DFT results

According to r2SCAN, Mg on Ga's site next to a vacancy of P in zinc-blende GaP (F-43m) (charge -2) has a mean Bader charge per atom for 4 Ga atoms lying 4.1 Å from the defect center of 0.79 e, a Q_P (Bader, single atom at r = 4.4 Å from the defect centre) of -0.80 e and a mean Bader charge per atom for 2 P atoms lying 4.6 Å from the defect center of -0.80 e.

According to r2SCAN + one-dimensional multiphonon theory with HSE06 coupling, an arsenic substitutional on aluminum (As_Al) in alpha-Al₂O₃ (net magnetization 1 μB (q = +1), 0 μB (q = 0)) (remark: one charge is never the lowest (negative U); such values missed their lab check badly, and real capture can be far faster) has a σp (direct multiphonon, 300 K, q = 0) of 9e-18 cm².

According to transition-state theory on r2SCAN+rVV10, an isolated Sb adatom at the A-type step (square microfacet) of Ag(111) (remark: this method missed its lab check on barriers) has a hop frequency per pathway on the terrace at 25 °C of 7.7e+10 s⁻¹.

According to RPBE//r2SCAN+rVV10, the removal of one surface atom as Ru(g) on ruthenium (101̄0) surface, bare before adsorption, with 1.1 × 10¹⁴ F atoms/cm² adsorbed (periodic surface cell, 0.92 nm² in area) (remark: not checked against measurements; an upper bound; its electronic state is in doubt; r2SCAN+rVV10's magnetism here may be an artefact) has an E_removal (easiest site found, any ligands from the surface) of 6.78 eV.

At the HISS level, interstitial H next to interstitial O in bixbyite In2O3 (Ia-3) (net spin 0 μB at charge +1 and 1 μB at charge 0, in a metastable form at charge +1) (remark: a lower electronic state was found; one charge is never the lowest (negative U); one vibration describes it poorly; from an extrapolated curve; such barriers missed their lab check, and real ones can be far lower) shows a Marcus electron-capture barrier, q = +1 of 0.46 eV.

At the r2SCAN+rVV10//rev-vdW-DF2 level, the loss of one H atom from adsorbed CH₃N(CH₂)CH₃ to the Al/Ru-terminated RuAl(110) surface, leaving CH₃N(CH)CH₃* and H* (remark: not checked against measurements; the slab's lower magnetic state isn't used) shows a reaction energy for separately adsorbed reactants and products of -0.41 eV.

At the r2SCAN+rVV10 level, polar orthorhombic (Pca21) Hf0.5Zr0.5O2 ((011) film at 0% biaxial strain, one quasi-random Hf16Zr16O64 cell, uniform polarization reversal through the tetragonal structure) shows a mean anion displacement between the two polarization states, relative to the cations of 0.574 Å and an average effective charge carried by an anion during switching of -1.96 e.

According to HSE06 on r2SCAN geometries, a Ga atom (bonded to 4 O; 3.30 Å from the defect) at an O vacancy holding one H (charge +1; as H on metal; the missing O was bonded to 1 In, 1 Ga and 1 Zn; nearest metals Zn at 1.8 Å, In at 2.0 Å, Ga at 2.5 Å, Ga at 3.3 Å and In at 3.7 Å) in a-InGaZnO₄ model prepared by cooling at 3 K/ps (remark: such values missed their lab check; a learned potential made the glass) has a ⁷¹Ga QCC (C_Q) of 26.1 MHz.

According to PW6B95-D3(BJ)//ωB97X-D3(BJ), the reactant complex of the gas-phase ligand exchange NiH(tmeda)Cl + AlH3 → NiH2(tmeda) + AlH2Cl (triplet; tmeda: tetramethylethylenediamine) (remark: not checked against measurements; a ground state's spin is unsure) has a ΔH_298 with respect to the isolated reactants of -159.3 kJ mol⁻¹.

At the optB86b-vdW level, a bilayer of MoSiGeN4 (N-Ge-N-Mo-N-Si-N from the bottom) on WSi2N4 sliding from AbBcBbA BaAcAaB to AbBcBbA CbBaBbC stacking (registry given bottom first, anions in caps, strained to a shared lattice constant a) (remark: not checked against measurements) shows a lattice parameter of 2.930 Å, a shift in the vacuum electrostatic potential step, Δ(V_above − V_below) of -88.5 mV, a switchable 2D polarization (half the absolute change in out-of-plane dipole moment per unit area) of 0.392 pC/m and a peak interlayer shear stress (out of AbBcBbA BaAcAaB stacking) of 1033 MPa.

At the r2SCAN level, an O atom (bonded to 1 In and 3 Zn; 3.21 Å from the defect) at an O vacancy holding two H (charge +2; as one H on metal and a hydroxyl; the missing O was bonded to 4 Zn; nearest metals Zn at 1.9 Å, Zn at 2.0 Å, Zn at 2.2 Å, Zn at 2.4 Å and Zn at 2.7 Å) in a-In-Zn-O (cation ratio In:Zn = 1:5) (remark: not checked against measurements; a learned potential made the glass; without the cell's charged background, about 0.2 eV higher per unit of positive charge; with the core hole its sign may differ) shows an O 1s XPS binding energy shift (initial-state approximation) referenced to the mean of all O sites in the defect-free film of -0.10 eV and a defect-induced initial-state shift in the O 1s binding energy of the same atom of -0.10 eV.

According to r2SCAN+rVV10, a 4-atom Mg cluster on bare Si(100), with buckled dimers (p(2×2)) (unreacted with the surface) (remark: this method missed its lab check; may include a change of the surface itself; an atom lies within the surface) has an energy of the non-flat (heaped or upright) geometry referenced to the flat-lying geometry of 1.86 eV.